Computed values

[DFT-r2SCAN] Mn3Nb6O11 [P-3m1]: shear modulus G = 76 GPa, elastic modulus = 201 GPa
[r²SCAN+U] SrCuCdF7 [P21/c]: shear modulus G = 21 GPa, elastic modulus = 58 GPa
[r²SCAN+D4] pilsenite (Bi4Te3): shear modulus G = 20 GPa, elastic modulus = 51 GPa
[r²SCAN+rVV10] CaCd2Te3 [Cc]: shear modulus G = 7 GPa, elastic modulus = 21 GPa